First-principles data

At the optB88-vdW//rev-vdW-DF2 level, the surface reaction COOH_ads → COH_ads + O_ads on single-crystal Ru(10-15) (remark: not checked against measurements) shows a surface reaction energy ΔE, each adsorbate in its own cell of -0.49 eV.
According to RPBE//rev-vdW-DF2, the reaction Ti(CH3NCH2)(N(CH3)2)Cl2* → Ti(N(CH3)2)Cl2* + CH3NCH2* on Si-terminated C54-TiSi2(111) (remark: this method puts whole depositions too far uphill) has a surface reaction energy ΔE, each adsorbate in its own cell of -0.71 eV.
At the rev-vdW-DF2//r²SCAN+rVV10 level, the reaction [C4H9S]* + Hf(NEtMe)4 → NEtMe* + [C4H9S]Hf(NEtMe)3* (Hf(NEtMe)4 = tetrakis(ethylmethylamido)hafnium) at a full inhibitor layer of butanethiol (bound by BuSH → C4H9S* + ½ H2; 6.1 per nm²), less one molecule per cell, on bare Cu(111) surface (supercell area of 1.48 nm²) (remark: not checked against measurements; a product has no bond to the surface, and might desorb; a surface atom is drawn up, over an unknown barrier; the separated products may be too high) shows a reaction energy including product desorption, relative to the separated reactants of 3.39 eV.
At the rev-vdW-DF2//r²SCAN+rVV10 level, the reaction O-H* + Ru(tmm)(CO)3 → O-Ru(CO)3(tmm·H)* (Ru(tmm)(CO)3 = tricarbonyl(trimethylenemethane)ruthenium) on amorphous SiO2 dried to 1.4 free OH per nm², with strained Si atoms exposed (supercell area of 1.45 nm²) (remark: not checked against measurements; one patch of a glass that a learned potential made; the slab has a lower form) shows an energy change of reaction from isolated reactants to adsorbed products of -0.72 eV.
According to optB88-vdW//rev-vdW-DF2, the surface reaction MoO(C2H5)F3_ads → MoO(C2H4)F3_ads + H_ads on single-crystal Mo(110) (remark: this method puts whole depositions too far uphill) has a surface reaction energy ΔE, each adsorbate in its own cell of -0.55 eV.
According to RPBE//rev-vdW-DF2, SiF3* → SiF2* + F* on the Si-terminated Mo3Si(110) surface (remark: not checked against measurements) has a surface reaction energy ΔE, each adsorbate in its own cell of 0.32 eV.
At the RPBE//r²SCAN+rVV10 level, the reaction O-H* + O-Hf(C5H5)(NMe2)2* → (O)2Hf(C5H5)(NMe2)* + HNMe2 (later ligand exchange; following O-H* + HfCp(NMe2)3 → O-Hf(C5H5)(NMe2)2* + HNMe2; the grafted Hf is bonded to two O and one OH of the surface) on hydroxylated monoclinic HfO2(001) surface with a bridging OH density of 7.6 nm⁻² (surface supercell of 1.06 nm²) (remark: not checked against measurements) shows a reaction energy with products at infinite separation of -1.36 eV, a ΔEr at the best site identified, products at infinite separation of -1.56 eV, an E_rxn, adsorbed final state, no desorption of -1.44 eV and a ΔE_des of the gaseous product of 0.08 eV.
According to optB88-vdW//rev-vdW-DF2, the Langmuir–Hinshelwood reaction between Mo(NH)Br3* and H* giving Mo(NH)Br2* and HBr* on Mo/N-terminated beta-Mo2N(001) (remark: this method puts whole depositions too far uphill; the program warned about an electronic state) has a surface reaction energy ΔE, each adsorbate in its own cell of 2.14 eV.
At the rev-vdW-DF2//r²SCAN+rVV10 level, the reaction Hf(NMe2)4 → C8H23HfN4* + H* (by C-H scission, on the surface's metal atoms; Hf(NMe2)4 = tetrakis(dimethylamido)hafnium) at a full inhibitor layer of butanal (bound by butanal → C4H7O* + ½ H2; 5.6 per nm²), less one molecule per cell, on bare TiN(100) slab (supercell area of 1.78 nm²) (remark: not checked against measurements) shows an energy change of reaction from isolated reactants to adsorbed products of 1.93 eV.
At the RPBE//rev-vdW-DF2 level, the reaction Al(CH3CH(CH2)CH3)(EtCp)* → Al(EtCp)* + CH3CH(CH2)CH3* on Al/Ni-terminated NiAl(110) (remark: this method puts whole depositions too far uphill) shows a surface reaction energy ΔE, each adsorbate in its own cell of -0.27 eV.
According to RPBE//rev-vdW-DF2, the reaction Ta(CH3NCH2)(N(CH3)2)* → Ta(N(CH3)2)* + CH3NCH2* on N-terminated ε-TaN(10-11) (remark: this method puts whole depositions too far uphill) has a surface reaction energy ΔE, each adsorbate in its own cell of -0.30 eV.
According to optB88-vdW//rev-vdW-DF2, the reaction CH3CH2CH* → CH3CH2C* + H* on Si-terminated PtSi(011) (axes b < a < c) (remark: not checked against measurements; the surface itself rearranges) has a surface reaction energy ΔE, each adsorbate in its own cell of 0.30 eV.